DFT results

optB88-vdW//rev-vdW-DF2 gives AlH(CH3)2 adsorbed on Al/Co-terminated CoAl(110) precovered with 6.6 Cl per nm² (0.91 nm² cell) (remark: the same calculation in rev-vdW-DF2 missed its lab check on clean surfaces) a binding energy to the surface (negative if bound) of -1.99 eV. optB88-vdW//rev-vdW-DF2 predicts that the SiH(CH3)3 adsorbate on Ir(111) precovered with acetylacetonate (acac) at an areal density of 3.1 nm⁻² (1.61 nm² cell, acac: acetylacetonate) (remark: the same calculation in rev-vdW-DF2 missed its lab check on clean surfaces; the layer has a lower arrangement that the search missed; the search may have missed a lower arrangement of the layer) has a binding energy to the surface (negative if bound) of -0.49 eV. ωB97M-V//r2SCAN+rVV10 gives HCOOH on clean In0.5Ga0.5As(110) (adsorbed as the whole molecule, 0.69 per square nanometre) (remark: the same calculation in r2SCAN+rVV10 missed its lab check; the alloy is an ordered stand-in) a ΔE_ads (negative means binding) of -0.89 eV. RPBE//rev-vdW-DF2 predicts that H2 on Mo(110) with 6.2 preadsorbed I atoms per nm² (slab cell with a surface area of 1.12 nm²) (remark: the same calculation in rev-vdW-DF2 missed its lab check on clean surfaces) has a binding energy to the surface (negative if bound) of 0.12 eV. r2SCAN+rVV10//rev-vdW-DF2 gives atomic I adsorbed on Al-terminated θ-CuAl2(001) precovered with 6.8 I per nm² (slab cell with a surface area of 1.46 nm²) (remark: the same calculation in rev-vdW-DF2 missed its lab check on clean surfaces; the surface itself rearranges) a binding energy to the surface (negative if bound) of -1.51 eV and a ΔE_ads relative to the clean surface (positive = weaker adsorption) of 1.47 eV. rev-vdW-DF2 predicts that adsorbed MoBr3 on the Si-terminated (110) surface of Mo3Si at a preadsorbed Si coverage of 17.7 atoms nm⁻² (slab cell with a surface area of 1.35 nm²) (remark: this method missed its lab check on clean surfaces; the surface itself rearranges; an adsorbed state may be short-lived; the search may have missed a lower arrangement of the layer) has a binding energy to the surface (negative if bound) of -4.37 eV and a ΔE_ads relative to the clean surface (positive = weaker adsorption) of 0.26 eV. RPBE-D3//r2SCAN+rVV10 predicts that MoCl5 on fluorinated wurtzite ZnO(10-10) with 11.9 F/nm² (adsorbed as the whole molecule, 0.75 per square nanometre) (remark: not checked against measurements; partly dissociated, with a bond stretched by over 18%; the surface is metastable, as it has a lower form; at best metastable, as a reacted form is lower in r2SCAN+rVV10; a bond of the surface opens) has a ΔE_ads (negative means binding) of -1.63 eV. ωB97M-V//r2SCAN+rVV10 gives acetic acid adsorbed on GaAs(100)-(2×2), ending in As-S pairs (coverage 0.78 per nm², intact) (remark: not checked against measurements) a ΔE_ads (negative means binding) of -0.78 eV. optB88-vdW//rev-vdW-DF2 predicts that MoCl4 adsorbed on the I-precovered (5.6 nm⁻²), Si-terminated (112) surface of tetragonal MoSi2 (slab cell with a surface area of 1.24 nm²) (remark: the same calculation in rev-vdW-DF2 missed its lab check on clean surfaces; the surface itself rearranges; the layer rearranges into a higher form than its reference, and a lower one may exist; the search may have missed a lower arrangement of the layer) has a binding energy to the surface (negative if bound) of -0.57 eV. RPBE-D3//r2SCAN+rVV10 predicts that aniline adsorbed on GaN(0001), with H on three in four of the top Ga atoms (adsorbed as the whole molecule, 0.95 per square nanometre) (remark: not checked against measurements; the slab has an unscreened polarization field; a bond of the surface opens) has a ΔE_ads (negative means binding) of -1.66 eV. RPBE//rev-vdW-DF2 predicts that SiF3CH3/CoSi2(110) with mixed Co/Si termination (remark: the same calculation in rev-vdW-DF2 missed its lab check) has a binding energy to the surface (negative if bound) of 0.10 eV and an E_form using CH4, SiH4, HF and H2 gases as references of -3.27 eV. RPBE-D3//r2SCAN+rVV10 predicts that adsorbed OH on a bare monoclinic ZrO2 (001) surface (adsorbed as the whole molecule, 0.93 per square nanometre) (remark: not checked against measurements; the surface is metastable, as it has a lower form; a bond of the surface opens) has a ΔE_ads (negative means binding) of -2.09 eV. r2SCAN+rVV10//rev-vdW-DF2 predicts that Ru(EtCp)2 adsorbed on Al-terminated RuAl(100) precovered with 22.3 Ru per nm² (1.61 nm² cell) (remark: the same calculation in rev-vdW-DF2 missed its lab check on clean surfaces; may include the slab's own magnetism; an adsorbate's ring lies on the surface, and has nearly left its metal; it may split as it lands; the search may have missed a lower arrangement of the layer) has a binding energy to the surface (negative if bound) of -5.29 eV. rev-vdW-DF2 gives TaCl5 adsorbed on Si-terminated TaSi2(10-12) precovered with 11.8 Si per nm² (1.53 nm² cell) (remark: this method missed its lab check on clean surfaces; a ligand has nearly left the adsorbed molecule) a binding energy to the surface (negative if bound) of -1.25 eV. rev-vdW-DF2//r2SCAN+rVV10 gives Ta(NtBu)(NEt2)3 adsorbed on chlorinated rutile TiO2(110), with 2.6 terminal Cl and 2.6 bridging Cl per nm² (adsorbed as the whole molecule, 0.44 per square nanometre) (remark: not checked against measurements; its spin isn't that in which it was relaxed; the gap nearly closes, so it's sensitive to the cell and method; depends on the slab's thickness) a ΔE_ads (negative means binding) of -1.41 eV. optB88-vdW//rev-vdW-DF2 predicts that CH3CH2I adsorbed on Rh(111) precovered with 9.9 CO per nm² (1.01 nm² cell) (remark: the same calculation in rev-vdW-DF2 missed its lab check on clean surfaces) has a binding energy to the surface (negative if bound) of -0.94 eV and a ΔE_ads relative to the clean surface (positive = weaker adsorption) of 0.39 eV. RPBE-D3//r2SCAN+rVV10 gives C2H6 on the 2×1 Si(100) surface, each dimer half NH2- and half H-terminated, with the NH2 ends all on one side of the row (adsorbed as the whole molecule, 0.85 per square nanometre) (remark: not checked against measurements) a ΔE_ads (negative means binding) of -0.23 eV. rev-vdW-DF2 gives HCOOH adsorbed on Ru(0001) precovered with 1.9 chd per nm² (1.59 nm² cell, chd: 1,3-cyclohexadiene) (remark: this method missed its lab check on clean surfaces) a binding energy to the surface (negative if bound) of -0.78 eV. RPBE-D3//r2SCAN+rVV10 predicts that SiH2I2 on (2×1) Si0.5Ge0.5(100) with the dimer dangling bonds saturated by chlorine, one Cl per dimer atom (adsorbed as the whole molecule, 0.82 per square nanometre) (remark: not checked against measurements; one random arrangement of the alloy; at best metastable, as a reacted form is lower in r2SCAN+rVV10) has a ΔE_ads (negative means binding) of -0.31 eV. RPBE-D3//r2SCAN+rVV10 gives hydroxylated monoclinic HfO2(-111) with 2.3 terminal OH, 2.3 bridging OH and 2.3 H2O per nm², with Si2Cl6 adsorbed (adsorbed as the whole molecule, 0.76 per square nanometre) (remark: not checked against measurements; at best metastable, as a reacted form is lower in r2SCAN+rVV10; a bond of the surface opens) a ΔE_ads (negative means binding) of -1.00 eV. ωB97M-V//r2SCAN+rVV10 predicts that SiMe3(NMe2) adsorbed on α-cristobalite SiO2(101) with 4.9 Si-H per nm² (adsorbed as the whole molecule, 0.61 per square nanometre) (remark: not checked against measurements) has a ΔE_ads (negative means binding) of -0.50 eV. r2SCAN+rVV10//rev-vdW-DF2 predicts that Zr(N(CH3)2)4 adsorbed on Al-terminated D023-ZrAl3(110) (remark: the same calculation in rev-vdW-DF2 missed its lab check) has a binding energy to the surface (negative if bound) of -2.82 eV and a formation energy relative to Zr(s), CH4(g), NH3(g) and H2(g) of 3.94 eV. rev-vdW-DF2//r2SCAN+rVV10 predicts that SiH2I2 adsorbed on amorphous Al2O3 with 7.2 F per nm² (coverage 0.90 per nm², intact) (remark: not checked against measurements; one small patch, and a learned potential made the glass; the surface is metastable, as it has a lower form) has a ΔE_ads (negative means binding) of -0.75 eV. rev-vdW-DF2 gives octafluorocyclobutane adsorbed on bare Cu(100) (adsorbed as the whole molecule, 0.99 per square nanometre) (remark: the same calculation in r2SCAN+rVV10 missed its lab check) a ΔE_ads (negative means binding) of -0.26 eV.